According to rev-vdW-DF2//r²SCAN+rVV10, the etch step (*Si)SiHF2 + HF(g) → *SiH + SiHF3(g) (HF breaking the last Si-Si back bond) on Si(111) with one H on each top Si atom (periodic surface cell, 1.15 nm² in area) (remark: not checked against measurements) has a pre-reaction adsorption energy, negative for a bound state of -0.24 eV, a reaction energy from the separated reactants to the separated products of -1.30 eV, a reaction energy from the separated reactants to the adsorbed products, before desorption of -1.44 eV and a desorption energy of the volatile product of 0.14 eV.